According to PBE+U, CsFeGeO4 (space group P63) has a lattice parameter a of 5.666 Å and a c of 9.523 Å.

According to DFT (PBE), TiMo3N2 (space group Imm2) (+1% biaxial strain in the (001) plane) has a lattice parameter a of 4.287 Å, a unit cell dimension b of 4.305 Å, a c of 7.918 Å, a density ρ of 8.265 g cm⁻³, a mean nearest-neighbour (NN) spacing of 2.079 Å and a shortest Mo–neighbor distance in the first coordination shell of 2.082 Å.